Computed values

| formula | space group | functional | result |
|---|---|---|---|
| Y2Te5 | Cmcm | r²SCAN+rVV10 | states at the Fermi level per eV per atom of its element (Y 4d) 0.041; states at the Fermi level per eV per atom of its element (Te 5s) 0.013; states at the Fermi level per eV per atom of its element (Te 5p) 0.18 |
| KPu₂SnCl₈ | P2/m | r²SCAN+U | states at the Fermi level per eV per atom of its element (Pu 6d) 0.014; states at the Fermi level per eV per atom of its element (Pu 5f) 2.42; states at the Fermi level per eV per atom of its element (Sn 5s) 0.002; states at the Fermi level per eV per atom of its element (Sn 5p) 0.062; states at the Fermi level per eV per atom of its element (Cl 3p) 0.021 |
| NbW₂B₄ | Immm | DFT (r2SCAN) | states at the Fermi level per eV per atom of its element (Nb 4d) 0.46; states at the Fermi level per eV per atom of its element (W 5d) 0.62; states at the Fermi level per eV per atom of its element (B 2p) 0.082 |
| LaPd₂Cu₃ | Cmmm | DFT (r2SCAN) | states at the Fermi level per eV per atom of its element (La 5d) 0.60; states at the Fermi level per eV per atom of its element (La 4f) 0.060; states at the Fermi level per eV per atom of its element (Pd 4d) 0.13; states at the Fermi level per eV per atom of its element (Cu 3d) 0.076 |